First-principles data

formula & space group & case & functional & remark & result \\
\hline
trigonal Zn3S2Te & P3m1 & - & PET-OMat-S (machine-learned potential) & - & bulk modulus 56 GPa \\
rhombohedral LaScB2O6 & R-3 & Y_La, on 1 of 4 sublattice sites & HISS & - & theoretical widest gap near the Fermi level 7.583 eV; theoretical gap between filled and empty levels 7.583 eV \\
Ba2InPbP & - & (010) film, about 10 Å thick (on the ordered crystal's own axes), with Ga for the outermost In & HSEsol & - & theoretical band gap 0.20 eV \\
Nb2W2S7Te & P3m1 & Sc substituting for W (site 2 of 2), 1 in 6 & MS0 & - & density of states within about 0.4 eV of the Fermi level 0.505 states/eV per atom \\
tetragonal HfCoAl2 & P4/mmm & Zr_Hf, on 1 of 8 sublattice sites & PBEsol & - & density of states within about 0.4 eV of the Fermi level 0.653 states/eV per atom; largest spin moment on one atom 0.299 μB \\
triclinic SrZn3Ga9 & P-1 & neutral H_i, 26 atoms per supercell & r2SCAN & - & density of states within about 0.4 eV of the Fermi level 0.303 states/eV per atom \\
monoclinic Sr2Pt2In (100) & C2/c & 14.9 Å thick layer & PBEsol & - & surface energy 0.91 J/m2 \\
tetragonal Sn8GeSi7 & P-4 & neutral Si_i, 32 atoms per supercell & HSE06 & - & theoretical widest gap near the Fermi level 0.298 eV; theoretical gap between filled and empty levels 0.298 eV \\
tetragonal Mg2LaSnGe & I4mm & - & MS-PBEl & doubtful: it includes the strain energy of another functional's geometry & formation energy -0.54 eV/atom \\
orthorhombic Cd2Hg3S3Se2 (010) & Imm2 & 4.2 Å thick layer & PBEsol & - & ionization potential 5.52 eV \\
orthorhombic TaRu (010) & Cmmm & 10.1 Å thick layer & r2SCAN & - & density of states within about 0.2 eV of the Fermi level 0.759 states/eV per atom \\
monoclinic Cs2Pb2IBr5 & Cm & - & PBEsol & - & bulk modulus 17 GPa \\